DFT results

* tetragonal MgGeN<sub>2</sub>(110) surface [I-42d, no. 122], 6.6 Å film: HSE surface energy σ 1.90 J m⁻²
* hexagonal Mn<sub>2</sub>Ni<sub>3</sub>Si [P6<sub>3</sub>/mmc, no. 194], Zn on the Si site, 1 in 6: GGA-PBEsol density of states within about 0.4 eV of the Fermi energy 0.707 states/eV per atom, spin polarization ratio near the Fermi energy -23.96 %, net spin magnetic moment per cell 47.8 μB, maximum local spin moment 3.507 μB
* trigonal Mg<sub>2</sub>CdZn<sub>5</sub>O<sub>8</sub> [P3m1, no. 156], neutral Cd antisite on the Mg site (site 2 of 2), 48-atom cell, from the pure elements: r²SCAN+D3(BJ)+SOC (remark: doubtful: it includes the strain energy of another functional's geometry) E<sub>form</sub> 3.50 eV
* Al2CO [P-4m2], Ge substituting for C, 1 in 8: revM06 calculated maximum bandgap in the neighbourhood of the Fermi energy 2.600 eV, calculated gap between the highest occupied and lowest unoccupied levels 2.600 eV
* Ti3Sn [Pm-3m], Ga substituting for Sn, 1 in 8: rev-vdW-DF2 density of states within about 0.4 eV of the Fermi energy 1.480 states/eV per atom
* cubic FeSeS(001) surface [P2<sub>1</sub>3, no. 198], 13.8 Å film: HSE valence band maximum below the vacuum level 5.95 eV
* monoclinic Sr<sub>2</sub>Na<sub>4</sub>SeS<sub>3</sub> [Cm, no. 8]: SevenNet-0 (machine-learned potential) polycrystalline transverse sound velocity 2.528 km/s, elastic Debye temperature θ<sub>D</sub> 283.0 K
* trigonal SrCaCu<sub>2</sub>As<sub>2</sub>(11-20) surface [P-3m1, no. 164], 4.2 Å film: GGA-PBEsol conduction band minimum below the vacuum level 2.91 eV
* monoclinic Co<sub>2</sub>PdNi<sub>6</sub>(001) surface [C2/m, no. 12], 14.2 Å film: HSE calculated bandgap 0.00 eV
* Tm, (001)-oriented film, about 8 Å thick, with Zr for the outermost Tm: r²SCAN (remark: doubtful) net magnetic moment μ 1.16 Bohr magnetons per atom
* ScPd6Ga2 [C2/m], (100) surface, 7.6 Å film: HSE calculated bandgap 0.00 eV
* Mg2Pb5S5Se2 [Cm], neutral Se-on-S antisite (site 4 of 5), 42-atom cell, from the pure elements: AM05 (remark: doubtful: it includes the strain energy of another functional's geometry) E<sub>form</sub> -0.01 eV
* Ti10Ga3As3 [P-62m], Hf substituting for Ti (next to 2 As, 3 Ga and 10 Ti), 1 in 20: SevenNet-l3i5 (machine-learned potential) ΔE<sub>sub</sub> 0.07 eV
* triclinic Cu<sub>2</sub>C<sub>3</sub>S<sub>3</sub> [P-1, no. 2], Be on the S site (site 1 of 3), 1 in 12: r²SCAN lattice parameter along the a axis 3.807 angstrom, cell length b 8.588 angstrom, c-axis lattice parameter 8.272 angstrom, mean shortest interatomic distance from the doping site 1.676 angstrom, change in average atomic volume -0.243 %
* tetragonal SrIr<sub>4</sub>Ga<sub>2</sub>Ge<sub>4</sub>(001) surface [I-42m, no. 121], 8.9 Å film: LDA work function 4.70 eV
* trigonal Ga<sub>2</sub>Al<sub>4</sub>N<sub>3</sub>As<sub>3</sub> [P3m1, no. 156], neutral As antisite on the N site (next to 4 Al), 36-atom cell: r²SCAN average displacement of first-nearest-neighbor atoms away from the defect site 0.399 angstrom, maximum atomic displacement in the host lattice 0.488 angstrom
* monoclinic SrBa<sub>2</sub>PbTe<sub>4</sub> [P2/m, no. 10]: HSEsol calculated bandgap 2.55 eV
* monoclinic KGaSe<sub>2</sub>(001) surface [C2/c, no. 15], 10.7 Å film: r²SCAN+rVV10 valence band maximum below the vacuum level 5.60 eV
* rhombohedral La<sub>2</sub>AsBi [R-3m, no. 166], Sn on the Bi site, 1 in 7: GGA-PBEsol ΔE<sub>sub</sub> 1.06 eV
* orthorhombic Ba<sub>2</sub>Si(010) surface [Pnma, no. 62], 7.9 Å film: r²SCAN+SOC (remark: doubtful: it includes the strain energy of another functional's geometry) surface energy σ 0.53 J m⁻²
* rhombohedral LaGaO<sub>3</sub> [R-3c, no. 167], Nd on the La site, 1 in 6: MACE-MPA-0 (machine-learned potential) ΔE<sub>sub</sub> 0.30 eV
* hexagonal La<sub>3</sub>Rh<sub>2</sub>Ga<sub>3</sub> [P-62m, no. 189]: HSE density of states within about 0.4 eV of the Fermi energy 0.629 states/eV per atom, highest Γ-point phonon frequency of the simulation cell 176.9 cm-1
* orthorhombic MnGa<sub>6</sub> [Cmcm, no. 63], neutral Mn vacancy, 28-atom cell: GGA-PBEsol (remark: doubtful) net spin magnetic moment per cell 0.378 μB, maximum local spin moment 0.263 μB
* Mo9Pt2Ag [P2/m], neutral Pt vacancy, 24-atom cell, from the pure elements: r²SCAN+D3(BJ) E<sub>form</sub> 4.22 eV